DFT results

At the HSE06 level, the Vac(Ag)[0] defect in ScPd₉Ag₂ in P4/mmm, #123 (24-atom cell, from the pure elements) (remark: doubtful: it includes the strain energy of another functional's geometry) shows an energy of formation of 1.5 eV.

According to HSE06, a neutral Al-on-Ga antisite (site 2 of 4) in Ga2AlPSb2 in P1 (36-atom cell, from the pure elements) (remark: doubtful: it includes the strain energy of another functional's geometry) has an energy of formation of -0.2 eV.

According to PET-MAD-S 1.6 (machine-learned potential), a neutral S-on-Se antisite in Zn4SSeTe2 in I-4 (32-atom cell, from the pure elements) has an energy of formation of -0.2 eV.

According to PBEsol, the Va(Ti)[0] defect in Ca₂TiVO₆ in C2/m, #12 (40-atom cell, from the pure elements) has an energy of formation of 7.0 eV.

According to r²SCAN, the Vac(Mn)[0] defect in YMn₄Al₈ in I4/mmm, #139 (26-atom cell, from the pure elements) has an energy of formation of 1.6 eV.

At the revTPSS level, a neutral O vacancy (next to 2 Ru and 1 W) in RuWO5 in Pmma (28-atom cell, from the pure elements) (remark: doubtful: it includes the strain energy of another functional's geometry) shows an energy of formation of 3.2 eV.

According to AM05, the Vac(Se)[0] defect (site 2 of 3) in ordered CdS₀.₄Se₀.₆ in Cm, #8 (30-atom cell, from the pure elements) (remark: doubtful: it includes the strain energy of another functional's geometry) has an energy of formation of 2.8 eV.

At the optB86b-vdW level, the Vac(Sc)[0] defect (next to 3 Se and 3 Te) in ScSbSe₂Te in P1, #1 (40-atom cell, from the pure elements) (remark: doubtful: it includes the strain energy of another functional's geometry) shows an energy of formation of 4.8 eV.

At the PBEsol level, the Vac(Rh)[0] defect (site 2 of 3) in Sr₂Rh₄InAs₃ in P4̄m2, #115 (30-atom cell, from the pure elements) shows an energy of formation of 1.4 eV.

According to PBEsol+D3, the Al(Mg)[0] defect (site 1 of 2) in Mg₃AlB₈ in P6/mmm, #191 (48-atom cell, from the pure elements) (remark: doubtful: it includes the strain energy of another functional's geometry) has an energy of formation of -0.1 eV.

According to r²SCAN, the Vac(Si)[0] defect (5-fold site) in YIrPtSi₂ in P4/nmm, #129 (40-atom cell, from the pure elements) has an energy of formation of 4.0 eV.

According to SOGGA, the Pᵢ[0] defect in Ca₃BPO₃ in P6₃/mmc, #194 (48-atom cell, from the pure elements) (remark: doubtful: it includes the strain energy of another functional's geometry) has an energy of formation of 1.3 eV.

At the HSE06 level, a neutral Ru-on-W antisite in Ta3NbW2Ru2 in Pmm2 (32-atom cell, from the pure elements) (remark: doubtful: it includes the strain energy of another functional's geometry) shows an energy of formation of -0.7 eV.

At the HSE06 level, the Vac(Y)[0] defect (3-fold site) in Y₈BTe₄S₃ in R3̄m, #166 (32-atom cell, from the pure elements) (remark: doubtful: it includes the strain energy of another functional's geometry) shows an energy of formation of 1.4 eV.

At the LDA level, a neutral In-on-P antisite (site 4 of 4) in In7P4As2Sb in Cm (42-atom cell, from the pure elements) (remark: doubtful: it includes the strain energy of another functional's geometry) shows an energy of formation of 1.7 eV.

At the HSE06 level, the Snᵢ[0] defect in Cd₂SnSi₂O₈ in C2/m, #12 (26-atom cell, from the pure elements) (remark: doubtful: it includes the strain energy of another functional's geometry) shows an energy of formation of 0.5 eV.

According to r²SCAN, the Gaᵢ[0] defect in Ba₃Ru₄Ga₄ in I4̄2m, #121 (33-atom cell, from the pure elements) (remark: doubtful) has an energy of formation of 1.3 eV.

According to r²SCAN, the Vac(Ge)[0] defect (site 2 of 2) in BaLaRu₂Ge₂ in P4mm, #99 (24-atom cell, from the pure elements) has an energy of formation of 3.6 eV.

At the r²SCAN+D3(BJ)-ATM level, the Vac(Ag)[0] defect (site 2 of 3) in Ag₆TaNbS₈ in P4̄m2, #115 (32-atom cell, from the pure elements) (remark: doubtful: it includes the strain energy of another functional's geometry) shows an energy of formation of 1.1 eV.

At the MACE-MPA-0 (machine-learned potential) level, the Vac(Sr)[0] defect in Sr₂ScNbO₆ in C2/m, #12 (30-atom cell, from the pure elements) shows an energy of formation of 7.8 eV.

According to LDA, the Vac(Nb)[0] defect (site 1 of 2) in SnZrNb₂S₈ in P3m1, #156 (48-atom cell, from the pure elements) (remark: doubtful: it includes the strain energy of another functional's geometry) has an energy of formation of 4.8 eV.

According to PET-OMAD-S (machine-learned potential), the Vac(Se)[0] defect (site 1 of 2) in Cu₅AsSe₆ in C2/m, #12 (36-atom cell, from the pure elements) has an energy of formation of 1.1 eV.

According to LDA, the Va(O)[0] defect (1-fold site) in SrHfV₂O₈ in P3̄m1, #164 (36-atom cell, from the pure elements) (remark: doubtful: it includes the strain energy of another functional's geometry) has an energy of formation of 5.2 eV.

At the HSE06 level, the Vac(Ba)[0] defect (site 1 of 2) in Ba₃FeSn₂O₉ in P3̄m1, #164 (30-atom cell, from the pure elements) (remark: doubtful: it includes the strain energy of another functional's geometry) shows an energy of formation of 10.3 eV.